First-principles data

HSE06 predicts that vanadium (V, which isn't a vacancy) on Hf's site in HfSiO4 in I41/amd (net spin 1 μB at charge 0 and 2 μB at charge -1) (remark: the carrier changes its orbital on the way; from an extrapolated curve; such barriers missed their lab check, and real ones can be far lower) has a ΔEb for hole capture, q = -1 (classical, from potential energy curves along the configuration coordinate) of 0.56 eV.
r2SCAN gives interstitial H in CaF2 in Fm-3m (net spin 0 μB at charge +1 and 1 μB at charge 0) (remark: one charge is never the lowest (negative U); one vibration describes it poorly; such barriers missed their lab check, and real ones can be far lower) a ΔEb for hole capture, q = 0 (classical, from potential energy curves along the configuration coordinate) of 0.05 eV.
HISS gives a defect pair of a Ga monovacancy and a Zn dopant on a Ga site in gallium(III) nitride (total magnetic moment 0 μB for q = 0 and 1 μB for q = -1, metastable configuration at q = -1) (remark: the same atoms are lower as another defect; such barriers missed their lab check, and real ones can be far lower) a classical activation energy for electron capture at charge 0, from the CC diagram of 0.09 eV, a Marcus electron-capture barrier, q = 0 of 0.07 eV and an Eb (Marcus), hole capture, q = -1 of 0.38 eV.
r2SCAN predicts that a defect pair of a C dopant on a N site and a B dopant on a Si site in β-silicon nitride in P63/m (N site surrounded by 3 Si atoms averaging 1.74 Å away, m_tot(q = -1) = 1 μB, m_tot(q = -2) = 0 μB, q = -1 not in its ground-state configuration) (remark: the pair isn't bound at some charges; from an extrapolated curve; such barriers missed their lab check, and real ones can be far lower) has a ΔEb for hole capture, q = -2 (classical, from potential energy curves along the configuration coordinate) of 1.14 eV.
r2SCAN gives a N dopant on an O site in ordered Hf0.5Zr0.5O2 in Pc (initially on an O site coordinated by 2 Hf + 2 Zr (mean bond 2.19 Å), after trapping an electron on an O site with 2 Hf + 2 Zr (mean bond 2.19 Å), magnetic moment 0 μB for q = +5 and 1 μB for q = +4, q = +4 in its metastable geometry) (remark: it has rearranged away from the named sites; one charge is never the lowest (negative U); an unsure charge correction; the carrier changes its orbital on the way; one vibration describes it poorly; a lower structure may be missing; the host also self-traps holes; such barriers missed their lab check, and real ones can be far lower) a ΔEb for hole capture, q = +4 (classical, from potential energy curves along the configuration coordinate) of 0.85 eV.
DD-r2SCAN gives a Nb dopant on a Mg site in magnesia (net magnetization 2 μB (q = +1), 3 μB (q = 0)) (remark: the carrier changes its orbital on the way; such barriers missed their lab check, and real ones can be far lower) a classical activation energy for electron capture at charge +1, from the CC diagram of 0.50 eV and a Marcus electron-capture barrier, q = +1 of 0.51 eV.
r2SCAN gives N on O's site in monoclinic ZrO2 in P21/c (on the O site with 3 Zr neighbours at a mean 2.09 Å, net spin 0 μB at charge +5 and 1 μB at charge +4) (remark: it has rearranged away from the named sites; a lower electronic state was found; the host also self-traps holes; such barriers missed their lab check, and real ones can be far lower) a ΔEb for hole capture, q = +4 (classical, from potential energy curves along the configuration coordinate) of 0.25 eV and an Eb (Marcus), hole capture, q = +4 of 0.23 eV.
r2SCAN gives a Sn monovacancy in tetragonal rutile stannic oxide (total magnetic moment 1 μB for q = -1 and 2 μB for q = -2, metastable configuration at q = -1) (remark: may be a broken-symmetry spin state; one charge is never the lowest (negative U); from an extrapolated curve; such barriers missed their lab check, and real ones can be far lower) a ΔEb for hole capture, q = -2 (classical, from potential energy curves along the configuration coordinate) of 0.11 eV.